Simulation summary

Q: What does DFT (r2SCAN) give for LaCuSiH (space group P4/nmm)?
A: The E_form is -0.64 eV atom⁻¹.

Q: What does DFT (PBE) give for Nd2CuO4-type La2PdO4?
A: The E_form is -2.56 eV atom⁻¹.

Q: What does r2SCAN+rVV10 give for Ta8CoTe (tantalum cobalt telluride) (space group P4/nmm)?
A: The atomic volume is 18.4 Å3/atom.

Q: What does DFT (r2SCAN) give for Cs2NaGaF6 (space group R-3m)?
A: The density ρ is 4.65 g/cm^3, the E_hull (compound itself excluded from the hull) is -41 meV atom⁻¹ and the cohesion energy is 4.13 eV atom⁻¹.